Simulation summary

| Compound | Space group | Case | Theory | Remark | Result |
|---|---|---|---|---|---|
| h-BN | P6_3/mmc, hexagonal | complex of a N-on-B antisite defect and a B monovacancy, at the measured lattice, charge 0, spin 1/2, about Cs symmetry, nucleus: N with 2 B at 1.38 to 1.40 Å, 2.47 Å from the atom with the most spin | HSE06 | - | isotropic hyperfine parameter A_iso of ¹⁴N 102 MHz; ¹⁴N anisotropic hyperfine constant b (A∥ = a + 2b) 19.0 MHz; C_Q(¹⁴N) 0.77 MHz; EFG asymmetry (V_xx − V_yy)/V_zz 0.84; Voronoi spin population of the atom 0.387 electrons; N_s↑ − N_s↓ in the atom's PAW sphere 0.039 electrons |
| amorphous In-Ga-O with In:Ga = 3:1 | - | Ga atom (bonded to 4 O; 3.52 Å from the defect) at an O vacancy holding two H (charge +2; as one H on metal and a hydroxyl; the missing O was bonded to 2 In and 2 Ga; nearest metals Ga at 1.8 Å, In at 2.4 Å, Ga at 2.4 Å, In at 2.4 Å and Ga at 3.4 Å) | HSE06 on r²SCAN geometries | such values missed their lab check; a learned potential made the glass | nuclear quadrupole coupling constant C_Q of ⁷¹Ga 22.6 MHz |
| reaction Al(C2H5)3* → Al(C2H5)2* + C2H5* on Al-terminated RuAl(100) precovered with 1.9 dmbd per nm² | - | 1.61 nm² cell, dmbd: 2,3-dimethylbutadiene | harmonic transition-state theory on rev-vdW-DF2 | this method missed its lab check on clean surfaces' barriers; the layer rearranges into a higher form than its reference, and a lower one may exist; may be too fast, as any rise to the separated fragments isn't counted | log₁₀ of the forward rate constant k_f (s⁻¹) at 200 °C -1.9; log₁₀ of the forward rate constant k_f (s⁻¹) at 300 °C 0.9; log₁₀ of the forward rate constant k_f (s⁻¹) at 400 °C 2.8; log10 of the reactive uptake coefficient at 300 °C, excluding site blocking by the layer -12.1 |
| low-cristobalite SiO2(101) carrying 4.9 single (Q³) SiOH groups per 100 Å² | - | reaction O-SiH3* + iPrOH → O-SiH2(OiPr)* + H2 (co-reactant's ligand exchange; following O-H* + SiH3(NiPr2) → O-SiH3* + HNiPr2; the grafted Si is bonded to one O of the surface), in-plane supercell area of 1.63 nm² | transition-state theory on HSE06-D3(BJ)//r²SCAN+rVV10 | r2SCAN+rVV10 missed its lab check on barriers; a higher saddle may lie on the way | log10(k/s⁻¹) from the adsorbed state at 300 °C 0.0; log10(k/s⁻¹) from the adsorbed state at 400 °C 1.7 |
| reaction Ir(MeCp)(chd)* → Ir(cyclo[C(CH2)CHCHCHCH])(chd)* + H* on Ir(211) precovered with 5.5 H per nm² | - | 1.82 nm² cell, chd: 1,3-cyclohexadiene | rev-vdW-DF2 | this method missed its lab check on clean surfaces' barriers | E_a,app (from the gas-phase reactant) -2.98 eV |
| O2 adsorbed on GaN(0001), with H on three in four of the top Ga atoms | - | coverage 0.95 per nm², intact | r²SCAN+rVV10 | the slab has an unscreened polarization field; at best metastable, as a reacted form is lower in r2SCAN+rVV10 | d_min(O_ads-Ga_surf) 2.31 Å; largest O-O bond length change upon adsorption 0.006 Å |
| non-crystalline Zn2SiO4 | - | reaction Zn-O + H2 → Zn-H + H-O of one molecule with one Zn-O bond, single 3.4 Å bond chosen for low E_TS, 3 O around the attacked Zn, 1 Si and 1 Zn around the leaving O, whose other bonds make 107° and 120° with this one | PBE0-D3(BJ) on r²SCAN+rVV10 geometries | the same calculation in r2SCAN+rVV10 missed its lab check on reaction energies; a learned potential made the glass; other bonds change too; the search is unsure in glasses with a metal; reducing the cations instead may be far more favourable; the attacked bond doesn't fully break; counted from a lower form of the glass | ΔE_r with respect to the isolated gas molecule and the empty glass host (exothermic if < 0) -0.23 eV |
| hydroxylated monoclinic-phase HfO2(-111) slab with 2.3 on-top OH, 2.3 bridging OH and 2.3 H2O per nm² | - | reaction O-H* + Ti(OiPr)4 → O-Ti(OiPr)3* + iPrOH (first ligand exchange), A = 1.31 nm² per surface cell | RPBE//r²SCAN+rVV10 | r2SCAN+rVV10 missed its lab check on barriers; a higher saddle may lie on the way; includes a rearrangement after desorption | energetic span δE, max(E_j − E_i) with state j after state i, desorption included 1.73 eV |
| amorphous In2O3 (a-In2O3) | - | In atom (bonded to 6 O at 2.15 to 2.38 Å) (the lower in coupling of 2 such), defect-free, melt-quenched sample 5 | r2SCAN | such values missed their lab check, which had only other elements; a learned potential made the glass | ¹¹⁵In NQCC (C_Q) -173 MHz; electric-field-gradient (EFG) asymmetry η 0.64 |
| amorphous In-Zn-O with In:Zn = 5:1 | - | In atom (with a share of the trapped electrons; neighbours O at 2.13, 2.13, 2.23 and 2.33 Å; nearest metal In at 2.85 Å; 3.5 Å from the defect) at interstitial H (charge -1; as a hydroxyl; nearest metals Zn at 2.5 Å, In at 2.6 Å, In at 2.9 Å, In at 2.9 Å and In at 3.0 Å) | r2SCAN | a learned potential made the glass; it may ionize in a larger cell; metals trap two of the electrons, and in HSE06 such forms are almost never as stable as charge +1 | defect-induced increase in the s-electron population of the atom's sphere 0.09 |
| wurtzite AlN | - | complex of Be on the Al site and Mg on the Al site, charge 0, spin 1, about C1 symmetry, nucleus: Al with 4 N at 1.87 to 1.90 Å, 1.88 Å from the atom with the most spin | HSE06 | the isotropic part lacks core polarization | isotropic component of the aluminum-27 hyperfine interaction -14.0 MHz; axial part b of the aluminum-27 hyperfine interaction (A∥ = A_iso + 2b) 0.55 MHz |
| S vacancy with added F near the interface of amorphous SiO2 on monolayer MoS2 | - | z = 1.5 Å into the MoS2 monolayer, with z = 0 at interface 1 | r²SCAN+rVV10 | one site in one model; the same calculation in HSE06 missed its lab check | (+1/0) charge transition level above the VBM of monolayer MoS2 0.95 eV; (0/-1) charge transition level above the VBM of monolayer MoS2 1.70 eV |
| CH2C(O)CHCCH* → CH2CCHCCH* + O* on Al-precovered Al/Ir-terminated IrAl(110) (11.7 Al/nm²) | - | in-plane cell area 1.02 nm² | rev-vdW-DF2 | not checked against measurements; the surface itself rearranges; an adsorbed state may be short-lived | reaction energy for separately adsorbed reactants and products -0.82 eV |
| HfC | Fm-3m, cubic | Al diffusing by the vacancy mechanism, Hf-site substitutional–vacancy pair, vacancy also on the Hf site | RPBE on r²SCAN geometries | not checked against measurements | solute–vacancy binding energy (positive = attractive) 1.23 eV |
| splitting of the silicon–chlorine bond of Si(SiH3)3–Cl (a cluster mimicking silicon etched with a halogen) by HF2⁻ in water | - | plus 4 explicit H2O, etchant conc. 1 M, proceeding associatively | ωB97M-V/C-PCM//B3LYP-D4 | this method missed its lab check; the change with temperature is unreliable; rough, as its top isn't a saddle | log10 k (Eyring, per bond, k in s⁻¹, 80 °C, 1 M etchant) 8.5 |
| single nickel atom on the (100) face of tungsten | - | - | transition-state theory on r²SCAN+rVV10 | this method missed its lab check on barriers; a lower route may have been missed; the slab's magnetism may be an artefact | rate constant k_hop(25 °C) per path, easiest direction 2.5e-06 s⁻¹; rate constant k_hop(100 °C) per path, easiest direction 0.012 s⁻¹; rate constant k_hop(250 °C) per path, easiest direction 170 s⁻¹; rate constant k_hop(400 °C) per path, easiest direction 35000 s⁻¹ |
| HfZrO4 | Pc, monoclinic | complex of F on the O site and Ti on the Hf site, polar orthorhombic phase, Hf and Zr in alternate (001) planes, charge +2, spin 1/2, on the O site with 1 Hf and 2 Zr at a mean 2.11 Å, about C1 symmetry, nucleus: Zr with 7 O at 2.02 to 2.36 Å, 2.36 Å from the atom with the most spin | PBEsol on HSE06 geometries | hardly checked against measurements for such a metal; the isotropic part is numerically unsure by about 3 MHz; the isotropic part lacks core polarization | ⁹¹Zr isotropic hyperfine coupling constant 3.13 MHz |
| monoclinic ZrO2 | P21/c | Ga on Zr's site, net spin 2 μB at charge +1 and 1 μB at charge 0, in a metastable form at charge +1 | DD-r²SCAN + one-dimensional multiphonon theory with HSE06 coupling | the same atoms are lower as another defect; the host also self-traps holes; from an extrapolated curve; near or past the s-wave limit, so it only shows fast capture; such values missed their lab check badly, and real capture can be far faster | hole trapping cross-section at 300 K, direct multiphonon mechanism, trap charge 0 before capture 8.7e-14 cm² |
| t-ZrO2:Eu (P42/nmc) with 6.25% Eu on the cation sublattice and 1.56% charge-compensating V_O on the O sublattice | - | no applied stress, one SQS realization with cell contents Zr30Eu2O63 | r²SCAN+rVV10 | not checked against measurements | shortest pseudocubic lattice parameter 5.104 Å; intermediate-length cell edge in the pseudocubic setting 5.113 Å; longest pseudocubic axis 5.189 Å |
| dimerized Si0.5Ge0.5(100)-(2×1) with all dimer atoms singly capped by chlorine | - | etch step (*Ge)2GeCl2 → the surface without it + GeCl2(g) (GeCl2 leaving; once the site has reacted with 1 HCl), at the Ge that starts bonded to Cl at 2.17, Cl at 2.18, Ge at 2.45 and Ge at 2.46 Å, whose 2.45 Å bond breaks, whose 2.46 Å bond breaks, 1.22 nm² cell | RPBE//r²SCAN+rVV10 | r2SCAN+rVV10 missed its lab check on desorption; includes the strain of a crowded layer; one random arrangement of the alloy | ΔE_r (final state: separated products) -0.11 eV; desorption energy E_des of the volatile product -0.26 eV |
| hydroxyl-covered (0001) face of alpha-Al2O3 with 15.3 bridged OH groups/nm² | - | band of the symmetric Mo-F stretch of F bonded to Mo (one mode per cell) at the reacting site after the step O-H* + O-MoF5* → (O)2MoF4* + HF (earlier: MoF6 binds at O-H and loses F as HF), in-plane cell area of 1.4 nm² | r²SCAN+rVV10 | such values missed their lab check in r2SCAN+rVV10; the product may have lower forms; less sure, as it couples to atoms that were held | harmonic normal-mode frequency 624 1/cm |
| aqueous deprotonation reaction [Hg(C2HO4)(H2O)5]⁺ → [Hg(C2O4)(H2O)3] + H⁺ + 2 H2O | - | ligand, in any protonation state: oxalate | ωB97M-V/SMD//B3LYP-D4 with 12 explicit outer waters | this method missed its lab check; the method's mean absolute error on like measurements is 1.6 log units | pK_a at 25 °C -0.4; standard-state reaction Gibbs free energy (25 °C) -2.4 kJ mol⁻¹ |
| α-PdCl2(110) slab | - | top Pd atom (originally bonded to 4 Cl) carrying 2 THF, surface area of 1.55 nm² per cell | r²SCAN+rVV10 | a state may be metastable | atomic charge of Pd from Bader analysis 0.83 e; total Bader charge of the ligands 0.27 e; Δz(Pd), outward positive 1.44 Å; shortest surface bond of the Pd atom 2.28 Å; no. of Pd-surface bonds left 2 |
| near-interface oxygen interstitial in Al2O3/4H-SiC(0001) | - | 0.4 Å into the amorphous Al2O3 from interface 2, the C face, (000-1), of 4H-SiC against Al2O3, bonded to 1 C + 2 Si at charge +2, bonded to 1 Al + 1 C at charge -2 | HISS | one site in one model; a metastable level in HSE06; includes a wider rearrangement of the stack; involves a charge that breaks a bond of the interface's own; not converged with the cell's size; the same calculation in HSE06 missed its lab check | Fermi level above the 4H-SiC VBM at which charge states 0 and -1 have equal formation energy 2.28 eV; Fermi level above the 4H-SiC VBM at which charge states -1 and -2 have equal formation energy 0.52 eV |
| Si4O5N2 on (001)-oriented Si | - | Si atom (bonded to 3 O at 1.59 to 1.84 Å and 1 N at 1.67 Å; 2.8 Å from the defect's centre; 2.2 Å into the amorphous Si4O5N2 from the interface) at an O vacancy (charge +1; spin moment 1 μB; 4.7 Å into the amorphous Si4O5N2 from the interface) in a stack | r²SCAN ΔSCF on HSE06 geometries | atoms' shifts narrowly missed their lab check; one small model of the interface; the mean of any spin-split line; atoms move off their sites; a bond of the stack has broken; the frozen core made Si's shifts 12% too large in test molecules | Si 2p chemical shift relative to the same atom in the absence of the defect 0.82 eV |
| reaction SiH3CH3* → SiH2CH3* + H* on Si-terminated Mo3Si(110) precovered with 3.0 CO per nm² | - | in-plane cell area 1.35 nm² | optB88-vdW//rev-vdW-DF2 | the same calculation in rev-vdW-DF2 missed its lab check on clean surfaces' barriers | E_a from the adsorbed reactant 0.24 eV; reverse E_a relative to isolated adsorbed products 0.20 eV; E_a,app (from the gas-phase reactant) -1.04 eV; E_TS(covered) − E_TS(clean), both relative to the gas phase -0.12 eV |
| amorphous In-Zn oxide (In:Zn = 1:5) | - | Zn atom (bonded to 4 O; 2.90 Å from the defect) at interstitial H (charge +1; as a hydroxyl; nearest metals Zn at 2.4 Å, Zn at 2.6 Å, Zn at 2.6 Å, Zn at 2.8 Å and Zn at 2.9 Å) | r2SCAN | not checked against measurements; a learned potential made the glass; includes a lasting rearrangement of the glass; without the cell's charged background, about 0.2 eV higher per unit of positive charge; with the core hole its sign may differ | initial-state Zn 1s binding energy relative to the average for zinc in the defect-free film -0.21 eV; Zn 1s BE shift (initial state only, same atom, defective minus pristine) 0.09 eV |
| Ge vacancy near the interface of pseudomorphic Si0.5Ge0.5 on Si(001) | - | 7.7 Å from interface 1 on the Si0.5Ge0.5 side, at a site with 3 Ge and 1 Si nearest neighbours | HISS | one site in one model; a nearby site is lower; a lower state of another sort isn't counted; the same calculation in HSE06 missed its lab check | ε(0/-1) − E_VBM, Si0.5Ge0.5 0.41 eV |
| Al/Mo co-doped tetragonal Hf0.5Zr0.5O2 (P42/nmc) with 12.5% Al and 6.25% Mo on the cation sites | - | no applied stress, one SQS realization with cell contents Hf13Zr13Al4Mo2O64 | r²SCAN+rVV10 | the tetragonal cell is distorted, and is tetragonal only on average | effective coordination number of molybdenum 4.9; d_mean(Mo), bond length 1.871 Å; effective coordination number of oxygen 2.9; d_mean(O), bond length 2.055 Å |
| uncoated rutile-phase TiO2(110) | - | ordered monolayer of the thiol C12H23F3S (R-SH → RS* + H*, R = 12,12,12-trifluorododecyl, H* on a surface anion), areal density 2.61 nm⁻², 1-molecule supercell | BEEF-vdW on rev-vdW-DF2 geometries | not checked against measurements; sensitive to the slab's thickness | monolayer formation energy per molecule from the uncoated substrate and the vapor (negative values favorable) -1.26 eV |
| a Ge vacancy near the interface of GeO2 on Ge(001) | - | 8.4 Å into the Ge from interface 2, at a site bonded to 4 Ge | HSE06 | one site in one model; one charge is only metastable; not converged with the cell's size; this method missed its lab check | ε_vert(-3→-4) − E_V(Ge) 1.04 eV; Franck-Condon shift in the final state of the -3 → -4 charge transition 0.13 eV; ε_vert(-4→-3) − E_V(Ge) 0.84 eV; Franck-Condon shift in the final state of the -4 → -3 charge transition 0.07 eV; ΔQ = (Σ m_i ΔR_i²)^½ between charge states -3 and -4 2.3 amu^½ Å |
| RhF6 adsorbed on Si-terminated MnP-type RhSi(011) (axes b < a < c) precovered with 12.6 Si per nm² | - | 1.58 nm² cell | RPBE//rev-vdW-DF2 | the same calculation in rev-vdW-DF2 missed its lab check on clean surfaces; the surface itself rearranges; the layer rearranges into a higher form than its reference, and a lower one may exist; an adsorbed state may be short-lived; it may split as it lands; the search may have missed a lower arrangement of the layer | adsorption energy E_ads (negative = bound) -6.51 eV |